First-principles data

Task: estimate the PBEsol result for MgC2 in P4_2/mnm ((110) biaxial strain, ε = +0.8%).
Answer: lowest optical-branch frequency at the BZ center (negative for an imaginary mode) -114.2 cm⁻¹, ε∞ (isotropic average) 4.271 and zero-frequency electronic refractive index (directional average) 2.067

Task: estimate the HSE06+D3(BJ) result for VS2 in R-3m ((0001)-plane biaxial strain: +1.6%, cell clamped out of plane).
Answer: computed electronic band gap 0.00 eV

Q: What does r²SCAN give for AlAgS2 in R-3m ((0001) biaxial strain, ε = -1%)?
A: The E_strained − E_unstrained is 1.945 meV per atom and the avg. in-plane stress (+ = tension) is -1.560 GPa.

Task: estimate the HSE06 result for Ca2Sc6O in Fm-3m (remark: without LO-TO splitting).
Answer: ω_max(Γ) 271 cm⁻¹